Calculated properties

According to r2SCAN meta-GGA, Si3Ge (P-4m2) with Bi on 0.694% of the Si sites (2.5×10²⁰ cm⁻³) (ordered alloy, periodic array of neutral dopants, site beside 2 Si and 2 Ge, at the undoped r2SCAN lattice, site symmetry mm2, no spin-orbit coupling) (remark: not checked against measurements; another form is close in energy, and other methods may prefer it) has an energy of the conduction valley at 0.33 of the way from Γ to Z relative to the band edge (undoped host) of 0.189 eV and a change on doping in the energy of the conduction valley at 0.33 of the way from Γ to Z relative to the band edge of -0.017 eV.
At the r2SCAN meta-GGA level, Si3Ge (P-4m2) with Bi on 2.08% of the Ge sites (2.5×10²⁰ cm⁻³) (ordered alloy, periodic array of neutral dopants, at the undoped r2SCAN lattice, no spin-orbit coupling) (remark: not checked against measurements) shows an energy of the conduction valley at 0.33 of the way from Γ to Z relative to the band edge (undoped host) of 0.189 eV and a change on doping in the energy of the conduction valley at 0.33 of the way from Γ to Z relative to the band edge of 0.051 eV.
According to r2SCAN meta-GGA, crystalline Si3Ge (P-4m2) with 7.5×10²⁰ cm⁻³ of As impurities at 6.25% Ge-site occupancy (ordered alloy, periodic array of neutral dopants, at the undoped r2SCAN lattice, no spin-orbit coupling) (remark: not checked against measurements) has an energy of the conduction valley at 0.33 of the way from Γ to Z relative to the band edge (undoped host) of 0.189 eV and a change on doping in the energy of the conduction valley at 0.33 of the way from Γ to Z relative to the band edge of 0.043 eV.
At the r2SCAN meta-GGA level, crystalline Si3Ge (P-4m2) with 7.5×10²⁰ cm⁻³ of Al impurities at 2.08% Si-site occupancy (ordered alloy, periodic array of neutral dopants, site beside 2 Si and 2 Ge, at the undoped r2SCAN lattice, site symmetry mm2, no spin-orbit coupling) (remark: not checked against measurements; another form is close in energy, and other methods may prefer it) shows an energy of the conduction valley at 0.33 of the way from Γ to Z relative to the band edge (undoped host) of 0.189 eV and a change on doping in the energy of the conduction valley at 0.33 of the way from Γ to Z relative to the band edge of 0.002 eV.